Simulation summary

Compound & System & Functional & Remark & Mean internuclear distance r of the bonds taking part in the stretch [Å] \\
\hline
a-SiO$_{2}$ terminated by OH at an areal density of 4.1 nm⁻² & band of the Si-O stretch of OH bonded to Hf and Si (one mode per cell) at the reacting site after the step (O)2HfCl2* + H2O → (O)2HfCl(OH)* + HCl (earlier: HfCl4 binds at O-H and loses Cl as HCl, then the grafted group loses Cl as HCl to another O-H), cell covering 1.5 square nanometres & rev-vdW-DF2 & one small patch, and a learned potential made the glass; the product may have lower forms & 1.692 \\